Formula, Case, Method, Remark, Result
bare TiN(100) surface, "reaction Mo(cht)(CO)3 → Mo(cht)(CO)2* + CO* (Mo(cht)(CO)3 = tricarbonyl(cycloheptatriene)molybdenum) at a full inhibitor layer of pyridine (bound by pyridine → C5H4N* + ½ H2; 4.5 per nm²), 1.78 nm² supercell", optB88-vdW//r2SCAN+rVV10, "not checked against measurements; from a constrained structure, not a true saddle", "transition-state energy relative to the separated reactants 6.05 eV; transition-state energy difference between the inhibited and uninhibited surfaces (inhibited − uninhibited, each at its best site) 6.90 eV"
bare Cu(111) slab, "reaction [C6H6N]* + Ru(acac)2(CO)2 → acac* + [C6H6N]Ru(acac)(CO)2 (Ru(acac)2(CO)2 = bis(acetylacetonato)dicarbonylruthenium) at a full inhibitor layer of aniline (bound by aniline → C6H6N* + ½ H2; 5.4 per nm²), less one molecule per cell,, 1.48 nm² supercell", r2SCAN+rVV10, "not checked against measurements; a surface atom is drawn up, over an unknown barrier; an inhibitor lifts off the surface, over an unknown barrier; from a constrained structure, not a true saddle", transition-state energy relative to the separated reactants 2.65 eV; surface reaction barrier starting from the adsorbed state 3.22 eV
bare Ru(0001) slab, "reaction AlEt3 → AlEt2* + Et* (AlEt3 = triethylaluminium) at a full inhibitor layer of butanethiol (bound by BuSH → C4H9S* + ½ H2; 5.7 per nm²), 1.57 nm² supercell", r2SCAN+rVV10, "not checked against measurements; from a constrained structure, not a true saddle; the inhibitors move aside, over an unknown barrier", transition-state energy relative to the separated reactants 2.93 eV; surface reaction barrier starting from the adsorbed state 3.48 eV
amorphous SiO2 with 4.1 OH/nm², "reaction O-H* + Cu(dmap)2 → O-Cu(dmap)* + Hdmap (Cu(dmap)2 = bis(1-dimethylamino-2-propoxo)copper) at a full inhibitor layer of (dimethylamino)trimethylsilane (bound by SiMe3(NMe2) + H* → SiC3H9* + C2H7N; 2.8 per nm²), less one molecule per cell,, 1.45 nm² supercell", HSE06-D3(BJ)//r2SCAN+rVV10, not checked against measurements; an unconfirmed saddle; one patch of a glass that a learned potential made; the slab has a lower form, transition-state energy relative to the separated reactants -0.17 eV; surface reaction barrier starting from the adsorbed state 0.95 eV
amorphous HfO2 with 6.7 OH per nm², "reaction O-H* + Hf(NEtMe)4 → O-Hf(NEtMe)3* + HNEtMe (Hf(NEtMe)4 = tetrakis(ethylmethylamido)hafnium) at a full inhibitor layer of bis(dimethylamino)dimethylsilane (bound by SiMe2(NMe2)2 + H* → SiC4H12N* + C2H7N; 1.7 per nm²), 1.19 nm² cell", ωB97M-V//r2SCAN+rVV10, "not checked against measurements; a surface atom is drawn up, over an unknown barrier; an unconfirmed saddle; one patch of a glass that a learned potential made", "transition-state energy relative to the separated reactants 0.60 eV; transition-state energy difference between the inhibited and uninhibited surfaces (inhibited − uninhibited, each at its best site) 2.85 eV"
bare W(110) slab, "reaction W(CO)6 → W(CO)5* + CO* at a full inhibitor layer of butanethiol (bound by BuSH → C4H9S* + ½ H2; 6.1 per nm²), less one molecule per cell,, 1.48 nm² supercell", rev-vdW-DF2//r2SCAN+rVV10, not checked against measurements; a structure isn't fully relaxed; the reference layer relaxed to a lower form; the top may be a constrained point on the way into the layer; the true top may be higher, "transition-state energy relative to the separated reactants 2.35 eV; transition-state energy difference between the inhibited and uninhibited surfaces (inhibited − uninhibited, each at its best site) 6.97 eV"